Calculated properties

Sn2HfSe6 (#12), two-dimensional (2D) nanosheet, N = 2 layers by optB88-vdW -> electron effective mass m* 0.79 m0
r-BN, two-dimensional (2D) nanosheet, 1-layer slab by rev-vdW-DF2 -> electron effective mass m* 0.95 m0
Ti2LaKO6 (#121) by DFT (PBEsol) (remark: doubtful) -> electron effective mass m* 1.02 m0
MgCdIn4O8 (F-43m) by PBEsol+D3(BJ) -> electron effective mass m* 0.20 m0
MoWS2Se2 (#6), two-dimensional (2D) nanosheet, N = 2 layers by GLLB-SC -> electron effective mass m* 0.44 m0
MgZnSe2 (R3m) by DFT (PBEsol) -> electron effective mass m* 0.13 m0
W2CrMoO12 (Cm) by DFT (LDA) (remark: doubtful) -> electron effective mass m* 2.19 m0
ordered Si0.75Ge2.25N4 (#1) by DFT (PBE) -> electron effective mass m* 0.33 m0
PtHfS4 (#10) by r2SCAN+rVV10 (remark: doubtful: the cell's symmetry or starting geometry may have kept it from a lower structure) -> electron effective mass m* 0.43 m0
Ca6Ge2SO (#12) by DFT (LDA) -> electron effective mass m* 0.21 m0
Zn2Hg2Cd3MgTe8 (#5) by DFT (PBE) -> electron effective mass m* 0.05 m0
In2SSe2 (#8) by DFT (LDA) -> electron effective mass m* 0.28 m0